Computed values

Crystal & Case & Method & Remark & Result \\
\hline
free-standing (111) slab of nonpolar orthorhombic (Pbcn) ZrO$_2$ with 8 cation layers & indices defined for lattice constants 5.0, 5.6, 5.2 Å, nothing adsorbed & r²SCAN+rVV10 & not checked against measurements; the Pbcn crystal isn't quite a minimum; it may have no barrier to the lower form; only metastable & mean Bader charge of the cations in cation layer 1, counted inward from the surface and averaged over the two faces 2.64 e; mean Bader charge of the cations in cation layer 2, counted inward from the surface and averaged over the two faces 2.69 e; mean Bader charge of the cations in cation layer 3, counted inward from the surface and averaged over the two faces 2.69 e; mean Bader charge of the cations in cation layer 4, counted inward from the surface and averaged over the two faces 2.69 e \\
a free-standing (100) film of 6 cation layers cut from monoclinic (P21/c) Hf0.5Zr0.5O2 & Hf and Zr in alternate planes, with 2 NH3 taken up on each face per 27 Å² cell & r²SCAN+rVV10 & not checked against measurements & mean Bader charge of the cations in cation layer 1, counted inward from the surface and averaged over the two faces 2.60 e; mean Bader charge of the cations in cation layer 2, counted inward from the surface and averaged over the two faces 2.66 e; mean Bader charge of the cations in cation layer 3, counted inward from the surface and averaged over the two faces 2.66 e \\
unsupported 6-cation-layer (010) slab cleaved from ferroelectric o-HfO$_2$ (Pca21) & c-axis polarization, substitution of 2 Cl for one O on both sides of the slab (1 per side, cell area 26 Å²) & r²SCAN+rVV10 & not checked against measurements & mean Bader charge of the cations in cation layer 1, counted inward from the surface and averaged over the two faces 2.56 e; mean Bader charge of the cations in cation layer 2, counted inward from the surface and averaged over the two faces 2.66 e; mean Bader charge of the cations in cation layer 3, counted inward from the surface and averaged over the two faces 2.66 e \\